First-principles data

hydroxylated monoclinic HfO2(-111), with 2.3 terminal OH and 2.3 bridging OH per nm², surface Hf atom (bonded to 6 O, and to N of the adsorbate; 1.8 Å below the adsorbate-free surface's top heavy atom) beside the adsorbed product of the step O-H* + O-Sn(NMe2)3* → (O)2Sn(NMe2)2* + HNMe2 (earlier: Sn(NMe2)4 binds at O-H and loses NMe2 as HNMe2), coverage 0.76 per nm² / PBEsol ΔSCF on r2SCAN+rVV10 geometries (remark: its lab check passed, but had no case like this; the product may have lower forms; less sure for a transition metal in a compound) / core-level Hf 4f7/2 binding-energy shift (relative to the substrate's own line): 0.04 eV